Simulation summary

| compound | space group | system | theory | result |
|---|---|---|---|---|
| W2Al2S3O5 | No. 1 | - | DFT (LDA) | density of states within about 0.4 eV of the Fermi level 0.345 states/eV per atom |
| NbRu2Pt | No. 12 | - | DFT-r2SCAN | density of states within about 0.4 eV of the Fermi level 0.681 states/eV per atom |
| AlB2 (aluminium diboride) | No. 191 | - | HISS | density of states within about 0.4 eV of the Fermi level 0.102 states/eV per atom |
| MoRu2IrAl2 | No. 107 | - | vdW-DF-cx | density of states within about 0.4 eV of the Fermi level 0.484 states/eV per atom |
| Nb5Rh | No. 10 | - | DFT-HSE06 | density of states within about 0.4 eV of the Fermi level 0.652 states/eV per atom |
| Ta6Zn2AlIn3 | I4mm | - | r2SCAN+D3(BJ)+SOC | density of states within about 0.4 eV of the Fermi level 0.362 states/eV per atom |
| Hf2Al | No. 38 | - | r2SCAN+D3(BJ) | density of states within about 0.4 eV of the Fermi level 0.583 states/eV per atom |
| CaCu2Si2N | No. 69 | - | DFT-PBEsol | density of states within about 0.4 eV of the Fermi level 0.273 states/eV per atom |
| Co2RhNi3Cd6 | No. 71 | cell parameters taken from Co2RhNi3Zn6 | DFT-HSE06 | density of states within about 0.4 eV of the Fermi level 0.331 states/eV per atom |
| Sc4Au6CuAg | No. 107 | - | DFT-HSE06 | density of states within about 0.4 eV of the Fermi level 0.278 states/eV per atom |
| Co3RhSi8 | No. 89 | - | vdW-DF3-opt1 | density of states within about 0.4 eV of the Fermi level 0.348 states/eV per atom; energy of mixing from CoSi2 and RhSi2 in the I4/mcm structure 18.51 meV/atom |
| NbReMo2Se8 | No. 25 | +3% biaxial strain in (010), no Poisson relaxation | rev-vdW-DF2 | density of states within about 0.4 eV of the Fermi level 0.444 states/eV per atom |